Simulation summary

pyrochlore La2Ce2O7 by r2SCAN -> optical permittivity ε_opt 4.99
monoclinic Cu3AsSe2S2 (space group C2) by r2SCAN -> formation energy from the elements -0.23 eV per atom
orthorhombic K2W2O7 (space group Cmce) by an optimally tuned hybrid (PBE-based, with a spin-orbit correction) -> computed lowest direct band gap minus fundamental band gap from the optimally tuned hybrid 0.03 eV
B2 TlCl, (211) facet by band alignment in G0W0 (on r2SCAN's bands) (remark: about 0.9 eV less on a face of like energy; the crystal distorts in a learned potential) -> G0W0 ionization potential of the most stable surface 6.94 eV, EA (G0W0, most stable surface) 3.29 eV
trigonal TiTaCo3Ga (space group P3m1) by r2SCAN -> crystallographic density Dx 10.06 g/cm³, energy relative to competing phases 18 meV per atom, cohesive energy 5.33 eV per atom, DOS at the Fermi level 0.24 per eV per atom
triclinic FeO (space group P-1) by r2SCAN+U+rVV10 -> computed electronic band gap 1.83 eV
hexagonal PtReN2 (space group P-6m2) by r2SCAN -> formation energy from the elements -0.23 eV per atom
monoclinic VS (space group P21/m) by r2SCANh -> magnetic moment 0.00 Bohr magnetons per atom
zincblende AlN by the study of doping limits (r2SCAN, against HSE06's band edges) -> p-type doping limit relative to the valence band maximum 0.44 eV, EC − EF at the n-type doping limit -1.59 eV
La2MoO6 (space group I41/acd) by r2SCAN+U -> low-frequency dielectric constant 15.0
tetragonal TlIn3Se4 (space group I422), (100) facet by r2SCAN+rVV10 -> E_surf 0.32 J/m²
Ac2CoSi (space group P63/mmc) by r2SCAN+rVV10 -> formation energy from the elements -0.34 eV per atom
MgZn3TeS3 (space group Cm) by the study of doping limits (r2SCAN+rVV10, against HSE06's band edges) -> EC − EF at the n-type doping limit 0.16 eV, p-type doping limit relative to the valence band maximum 0.06 eV
monoclinic Ba5Nb2O9(O2) (space group C2/c) by r2SCAN -> crystallographic density Dx 5.97 g/cm³, cohesive energy 5.99 eV per atom
orthorhombic TaNbIr (space group Cmmm), (100) facet by r2SCAN (remark: on (100), C next to Nb, H to Ir and Nb) -> r2SCAN activation energy for CH4 dissociation from the gas phase 0.28 eV, dissociation barrier of adsorbed CH4 (r2SCAN) 0.56 eV, ETS for CH4 dissociation in r2SCAN 0.28 eV
Ni2CuZn (space group P4/mmm) by r2SCAN -> B0 178 GPa
orthorhombic Sc2Si3 (space group Cmcm), (010) facet by r2SCAN -> E_surf 0.82 J/m²
monoclinic AgF3 (space group P21/c) by r2SCAN -> B0 21 GPa
rhombohedral Sc6WO12 (space group R-3) by r2SCAN -> B0 181 GPa
monoclinic Li2SrLaMgScN4 (space group P21) by r2SCAN -> cell volume per atom 14.4 Å³/atom
BeZnSi2As4 (space group Pc), (010) surface by the study of adsorption in HSE06 (starting from r2SCAN's structures) -> H adsorption energy (HSE06) -0.36 eV
MoMnP (space group P-62m) by r2SCAN -> largest local moment 2.53 μB, magnetization 0.00 T, absolute spin polarisation at the Fermi level 0.00 %, energy gain of the FM state over the most stable alternative spin configuration -112 meV per magnetic atom
orthorhombic Ba2TeSe5 (space group Pmmn) by r2SCAN -> magnetic moment 0.00 Bohr magnetons per atom
monoclinic TaMoB2 (space group P21/m) by r2SCAN -> B0 310 GPa